Simulation summary

formula	symmetry	system	theory	remark	result	experimental value
spinel manganese ferrite	-	-	PBEsol	not the ground state	mean density of states in a window of roughly ±0.4 eV centred on EF 1.036 states/eV per atom; near-EF spin polarization -4.34 %; maximum local spin moment 3.631 Bohr magnetons	ordered moment = 4.6 μB (spinel, for Mn, 4.2 K, tetrahedral A-site average, about 81% Mn, rest Fe, neutron diffraction)
TaSn₂S₅Te	-	two-dimensional (2D) nanosheet	PBEsol	doubtful	workfunction 5.42 eV	-
lithium cobalt oxide (LiCoO₂)	P4/mmm	(110) face, 8.3 Å film	PBE	-	mean density of states in a window of roughly ±0.2 eV centred on EF 0.486 states/eV per atom; near-EF spin polarization -48.76 %; maximum local spin moment 2.289 Bohr magnetons	-
anatase titanium dioxide(110) surface	I4₁/amd	6.6 Å film	PBEsol	-	calculated minimum direct energy gap 2.242 eV	bulk TiO2 (anatase, I41/amd): smallest direct gap = 3.5 eV
LuNbSe₆	Pm	two-dimensional (2D) nanosheet, 1 layer	WC	doubtful	mean density of states in a window of roughly ±0.2 eV centred on EF 0.222 states/eV per atom	-
GeSb₂Se₂Te₂	R3m	neutral F interstitial, 28-atom cell	rev-vdW-DF2	-	maximum host-atom displacement 0.488 Å	-
CoNi3Si8	Cmmm	Li substituting for Ni (site 1 of 2), 1 in 6	PBEsol	-	unit-cell parameter a 7.624 Å; b 10.74 Å; c 3.810 Å; average nearest-neighbor distance at the 8-coordinate dopant site 2.394 Å; relative change in volume per atom 1.571 %	-
Si2CGe	Cm	(010) surface, 6.8 Å film	PBEsol	-	calculated minimum direct energy gap 0.437 eV	-
ZrHfGeSiO₈	Pmmm	-	r2SCAN	-	mean atomic volume 10.8 Å^3/atom	-
AgScS₂(112̄0) surface	R3m	5.6 Å film	PBE	-	surface energy σ 0.51 J/m^2	-
Mn₂FeCo₂Ni₇	Pm	-	MACE-MPA-0 (machine-learned potential)	-	formation energy from the elements -0.07 eV/atom	-
TiVO₃	R3c	neutral O self-interstitial, 40-atom cell, from the pure elements	r2SCAN	not the ground state	formation energy E_f -1.00 eV	-
ordered RuGe₀.₅Si₀.₅(110) surface	P4/mmm	4.2 Å film	PBEsol	-	mean nearest-neighbor separation 2.469 Å; vertical distance between the film's topmost and bottommost nuclei 2.281 Å; shortest interatomic distance d_min 2.433 Å	-
Zn₂Cd₂S₃Se	Cm	-	Stillinger-Weber (force field)	-	bulk modulus B0 68 GPa	-
scandium aluminate (ScAlO₃)	R3c	-	PBEsol	-	hole conductivity effective mass (directional harmonic mean) 1.088 m_0; polycrystalline shear modulus in the Voigt-Reuss-Hill approximation 103.3 GPa; Young's modulus E in the Hill approximation 262.3 GPa; elastic modulus C11 383.4 GPa; elastic modulus C12 178.1 GPa; elastic modulus C13 99.48 GPa	ScAlO3 (perovskite, Pnma): shear modulus = 140 GPa (isotropic aggregate value)
Al₄SbPAs₂	Pm	-	PBEsol	doubtful	me* 0.28 m_0	-
Hf3AsPS3	P-6	-	optB88-vdW	-	mean density of states in a window of roughly ±0.4 eV centred on EF 0.188 states/eV per atom	-
ScVSiGe(010) surface	Pmc2₁	10.1 Å film	PBEsol	-	surface energy σ 2.09 J/m^2	-
chromium nitride (CrN)	P6̄m2	(112̄0) face, 9.4 Å film	vdW-DF-C09	-	workfunction 4.56 eV	-
platinum (Pt)	-	-	AM05	-	mean density of states in a window of roughly ±0.4 eV centred on EF 1.550 states/eV per atom	-
GaAl₃SbAs₃	Pm	-	r2SCAN	-	bulk modulus B0 69 GPa	-
Sb₄S₃SeTe₂	-	two-dimensional (2D) nanosheet	r2SCAN+D3(BJ)	-	calculated largest energy gap near the Fermi level 0.879 eV; calculated occupied-unoccupied gap 0.879 eV	-
W₂MoCrN₄	Cm	neutral W vacancy (site 2 of 2), 24-atom cell	PBE	doubtful	mean density of states in a window of roughly ±0.4 eV centred on EF 0.412 states/eV per atom; near-EF spin polarization 8.45 %; total magnetic moment per cell 2.849 Bohr magnetons; maximum local spin moment 1.710 Bohr magnetons	-
BiSbSeTe2	R3m	sheet, 1 layer	HSE06	-	calculated minimum direct energy gap 1.336 eV	-